Simulation summary

DFT (PBEsol) run on CuPdEu2P2 [P-6m2] finished: ρ = 7.729 g/cm3, ⟨dNN⟩ = 2.595 Å, lattice parameter a = 4.070 Å, c = 8.025 Å, average of the 12 shortest interatomic distances from the Eu site = 3.090 Å
r2SCAN meta-GGA run on Pb4S6SeTe [R3m] finished: ρ = 5.634 g/cm3, ⟨dNN⟩ = 2.586 Å, lattice parameter a = 7.642 Å, c = 21.46 Å, average of the 6 shortest interatomic distances from the Pb site = 2.996 Å
HSE06 hybrid DFT run on ScZn2NO2 [Cmc2_1] finished: ρ = 4.895 g/cm3, ⟨dNN⟩ = 1.987 Å, lattice parameter a = 10.25 Å, b lattice parameter = 5.753 Å, c = 5.104 Å, average of the 4 shortest interatomic distances from the Sc site = 2.052 Å
r2SCAN meta-GGA run on FeScO3 [Amm2] (remark: not the ground state) finished: ρ = 3.843 g/cm3, ⟨dNN⟩ = 1.956 Å, lattice parameter a = 3.274 Å, b lattice parameter = 3.965 Å, c = 9.905 Å, average of the 6 shortest interatomic distances from the Sc site = 2.113 Å
r2SCAN meta-GGA run on Mg6SrBa2N6 [P-31m] finished: ρ = 4.296 g/cm3, ⟨dNN⟩ = 2.303 Å, lattice parameter a = 6.333 Å, c = 6.589 Å, mean separation ⟨d⟩ between strontium and its 6 closest neighbors = 2.834 Å, mean separation ⟨d⟩ between barium and its 6 closest neighbors = 2.859 Å
r2SCAN meta-GGA run on V2WTa2C5 [P3m1] finished: ρ = 11.29 g/cm3, ⟨dNN⟩ = 2.172 Å, lattice parameter a = 2.948 Å, c = 13.83 Å, average of the 6 shortest interatomic distances from the V site = 2.143 Å
r2SCAN meta-GGA run on HfVN2 [Pmmn] (remark: not the ground state; doubtful) finished: ρ = 10.38 g/cm3, ⟨dNN⟩ = 2.110 Å, lattice parameter a = 3.090 Å, b lattice parameter = 4.356 Å, c = 6.121 Å, average of the 6 shortest interatomic distances from the V site = 2.159 Å
r2SCAN meta-GGA run on CaLaAuIn [F-43m] finished: ρ = 7.394 g/cm3, ⟨dNN⟩ = 3.296 Å, lattice parameter a = 7.611 Å, average of the 8 shortest interatomic distances from the In site = 3.296 Å